Calculated properties

Ca2RuRhSi2 (space group P-4m2)
functional: r²SCAN
quadrupole coupling size (Ru): 50.7 MHz
highest NQR line (Ru): 15.2 MHz
field gradient Vzz (Rh): 5.69 ×10²¹ V/m²
field gradient's asymmetry (Rh): 0.00
field gradient Vzz (Si): -0.73 ×10²¹ V/m²
field gradient's asymmetry (Si): 0.55

ZnPd₂CaSr (space group Imm2)
functional: r²SCAN
quadrupole coupling size (Ca): 2.16 MHz
highest NQR line (Ca): 0.427 MHz
field gradient Vzz (Pd): -11.8 ×10²¹ V/m²
field gradient's asymmetry (Pd): 0.85
quadrupole coupling size (Pd): 188 MHz
highest NQR line (Pd): 50.9 MHz

ZnPtCo₂Sc₄ (space group R-3m)
functional: r²SCAN
quadrupole coupling size (Zn): 2.66 MHz
highest NQR line (Zn): 0.723 MHz

C₂₄H₂₄CuN₆O₁₄S₂ (space group P-1)
functional: r²SCAN+rVV10
quadrupole coupling size (S): 28.6 MHz
highest NQR line (S): 15.9 MHz

AcTeCl (space group Pnma)
functional: r²SCAN+rVV10
quadrupole coupling size (Cl): 5.51 MHz
highest NQR line (Cl): 2.78 MHz

CuPdTiHf (space group P4mm)
functional: r²SCAN
quadrupole coupling size (Ti): 8.95 MHz
highest NQR line (Ti): 1.92 MHz
field gradient Vzz (Pd): -6.07 ×10²¹ V/m²
field gradient's asymmetry (Pd): 0.00
quadrupole coupling size (Pd): 96.8 MHz
highest NQR line (Pd): 29.0 MHz

GaPdSc (space group P6₃/mmc)
functional: r²SCAN
quadrupole coupling size (Pd): 226 MHz
highest NQR line (Pd): 67.7 MHz
field gradient Vzz (Ga): 14.7 ×10²¹ V/m²
field gradient's asymmetry (Ga): 0.00
quadrupole coupling size (Ga): 60.7 MHz
highest NQR line (Ga): 30.3 MHz

C₂₂H₁₄Br₂N₂ (space group Pnc2)
functional: r²SCAN+rVV10
quadrupole coupling size (Br): 569 MHz
highest NQR line (Br): 285 MHz

Al₂Ru₃Ge (space group Cmmm)
functional: r²SCAN
quadrupole coupling size (Ge): 11.5 MHz
highest NQR line (Ge): 1.84 MHz

Zr2Cr2Si2C (space group C2/m)
functional: r²SCAN
quadrupole coupling size (Cr): 13.2 MHz
highest NQR line (Cr): 7.45 MHz
field gradient Vzz (Si): 2.63 ×10²¹ V/m²
field gradient's asymmetry (Si): 0.37
field gradient Vzz (C): -2.90 ×10²¹ V/m²
field gradient's asymmetry (C): 0.45

NiPaBN (space group P4/nmm)
functional: r²SCAN
quadrupole coupling size (B): 0.264 MHz
highest NQR line (B): 0.132 MHz
field gradient Vzz (N): -0.08 ×10²¹ V/m²
field gradient's asymmetry (N): 0.00
quadrupole coupling size (N): 0.040 MHz
highest NQR line (N): 0.030 MHz

CuNbSi (space group I4/mmm)
functional: r²SCAN
quadrupole coupling size (Cu): 17.5 MHz
highest NQR line (Cu): 8.93 MHz
field gradient Vzz (Si): 0.78 ×10²¹ V/m²
field gradient's asymmetry (Si): 0.00